We ran SevenNet-l3i5 (machine-learned potential) on the (100) surface plane of tetragonal PtY5S4 (space group I4/mmm, tetragonal) (d_slab = 7.8 Å) and found that its γ_surf is 0.90 J m-2.

When the (10-10) surface plane of trigonal Zr2HfC3 (space group P-3m1, trigonal) (d_slab = 5.7 Å) is calculated with WC (remark: doubtful: it includes the strain energy of another functional's geometry), the γ_surf is 3.96 J m-2.

When the (100) surface of Ti2IrGe2 (space group P4/mnc) (9.6 Å film) is calculated with PET-OMat-S (machine-learned potential), the γ_surf is 1.40 J m-2.

When the (100) surface plane of orthorhombic TiSi (space group Cmmm, orthorhombic) (d_slab = 9.0 Å) is calculated with r2SCAN+rVV10 (remark: doubtful: it includes the strain energy of another functional's geometry), the γ_surf is 1.86 J m-2.

When the (010) surface of YScTe3 (space group P21/m) (8.4 Å film) is calculated with HISS+SOC (remark: doubtful: it includes the strain energy of another functional's geometry), the γ_surf is 0.55 J m-2.

When the (010) surface plane of orthorhombic Zn5Co6Hf (space group Cmmm, orthorhombic) (d_slab = 6.1 Å) is calculated with BEEF-vdW (remark: doubtful: it includes the strain energy of another functional's geometry), the γ_surf is 1.72 J m-2.

When the (11-20) surface plane of rhombohedral ordered Cd0.2Zn0.8Se0.2Te0.8 (space group R3m, rhombohedral) (d_slab = 8.6 Å) is calculated with DFT (LDA) (remark: doubtful: it includes the strain energy of another functional's geometry), the γ_surf is 0.42 J m-2.

When the (100) surface of AuSn5Sb4 (space group I4/mmm) (6.4 Å film) is calculated with DFT-HSE06 (remark: doubtful: it includes the strain energy of another functional's geometry), the γ_surf is 0.47 J m-2.

When the (100) surface plane of tetragonal ordered Cd0.2Hg0.4Zn0.4Se (space group I-4m2, tetragonal) (d_slab = 6.3 Å) is calculated with PET-OMat-S (machine-learned potential), the γ_surf is 0.24 J m-2.

We ran r2SCAN+SOC on the (100) surface plane of tetragonal Cu2SrSiS4 (space group I-42m, tetragonal) (d_slab = 12.3 Å) (remark: doubtful: it includes the strain energy of another functional's geometry) and found that its γ_surf is 0.43 J m-2.

When the (001) surface plane of orthorhombic Co5FeMn6 (space group Immm, orthorhombic) (d_slab = 17.8 Å) is calculated with MEAM (force field), the γ_surf is 1.71 J m-2.

When the (010) surface plane of monoclinic ordered Sn0.4Ge0.6Te (space group Cm, monoclinic) (d_slab = 8.5 Å) is calculated with HISS (remark: doubtful: it includes the strain energy of another functional's geometry), the γ_surf is 0.18 J m-2.

When the (100) surface of LaCu2P2 (space group I4/mmm) (3.9 Å film) is calculated with DFT-PBEsol, the γ_surf is 1.22 J m-2.

We ran DFT (LDA) on the (101) surface plane of tetragonal AlMn (space group P4/mmm, tetragonal) (d_slab = 8.5 Å) (remark: doubtful: it includes the strain energy of another functional's geometry) and found that its γ_surf is 2.11 J m-2.

We ran MACE-MPA-0 (machine-learned potential) on the (100) surface plane of orthorhombic HgSr2AsSb (space group Cmc21, orthorhombic) (d_slab = 9.2 Å) and found that its γ_surf is 0.57 J m-2.

When the (010) surface plane of monoclinic Al3Zn (space group C2/m, monoclinic) (d_slab = 8.4 Å) is calculated with PET-OMat-S (machine-learned potential), the γ_surf is 0.86 J m-2.

We ran DFT-r2SCAN on the (010) surface plane of monoclinic La2C2O (space group C2/c, monoclinic) (d_slab = 8.6 Å) and found that its γ_surf is 0.79 J m-2.

We ran DFT-PBEsol on the (110) surface plane of tetragonal Al4GaPt (space group I41/amd, tetragonal) (d_slab = 8.4 Å) and found that its γ_surf is 1.35 J m-2.

When the (001) surface plane of monoclinic SrTeO4 (space group P2/c, monoclinic) (d_slab = 10.6 Å) is calculated with BEEF-vdW, the γ_surf is 0.61 J m-2.

When the (10-10) surface plane of hexagonal ZnPd5 (space group P-62m, hexagonal) (d_slab = 8.2 Å) is calculated with DFT-r2SCAN, the γ_surf is 1.79 J m-2.

When the (100) surface plane of tetragonal Mo4Sc3 (space group I4/mmm, tetragonal) (d_slab = 7.9 Å) is calculated with MACE-MPA-0 (machine-learned potential), the γ_surf is 2.03 J m-2.

When the (11-20) surface of Ca4S3 (space group R-3m) (9.9 Å film) is calculated with DFT-HSE06 (remark: doubtful: it includes the strain energy of another functional's geometry), the γ_surf is 0.85 J m-2.

We ran Stillinger-Weber (force field) on the (10-10) surface plane of trigonal Zn2CdS3 (space group P31m, trigonal) (d_slab = 5.8 Å) and found that its γ_surf is 1.05 J m-2.

We ran DFT-HSE06 on the (001) surface of RhAsS (space group P213) (5.8 Å film) and found that its γ_surf is 1.13 J m-2.